r2SCAN+rVV10 predicts that HfTiVN3 (I4mm) (+2.4% biaxial strain in the (001) plane) has a DOS within ~0.2 eV of E_F of 0.571 states/eV per atom.
LDA gives Ba2TiNbO6 (P4/mmm) (+1% biaxial strain in the (001) plane) a DOS within ~0.2 eV of E_F of 0.215 states/eV per atom, a strain energy of 3.296 meV per atom and a mean in-plane normal stress in the tension-positive convention of 3.956 GPa.
r²SCAN predicts that B31 RhGe (+0.8% [100] uniaxial strain) has a DOS within ~0.2 eV of E_F of 0.440 states/eV per atom, a strain energy of 0.629 meV per atom and a σ (uniaxial, tension positive) of 1.624 GPa.
LDA predicts that Rh2MnSi (Fm-3m) has a DOS within ~0.2 eV of E_F of 0.552 states/eV per atom, an average Fermi velocity of 3.465 10⁵ m/s, a near-E_F spin polarization of -10.18 % and a maximum spin magnetic moment on a single atom of 3.419 μ_B.